GdH4NO12P4 in C2/c was studied in r²SCAN + spin-orbit coupling, where its orbital magnetic moment of gadolinium with spins along [1 0 0.17] equals 0.014 Bohr magnetons and its orbital magnetic moment of gadolinium with spins along [0.17 0 1] equals 0.013 Bohr magnetons.